SrTeO4 (strontium tellurate) [P2/c, monoclinic], (010) face, thickness t = 18.1 Å by HISS → CBM depth below vacuum 2.52 eV
MgAuP [P3m1, trigonal], (11-20) face, thickness t = 4.1 Å by hybrid DFT (HSE06) (remark: doubtful: this k-mesh is coarse for a metal) → CBM depth below vacuum 3.92 eV
LuH2O2Cl [P2_1/m, monoclinic], (010) face, thickness t = 5.2 Å by DFT (r2SCAN) → CBM depth below vacuum 2.64 eV
Bi2Sb2Ga2Te9 [C2/m, monoclinic], nanosheet, 1L nanosheet by r²SCAN+SOC → CBM depth below vacuum 4.56 eV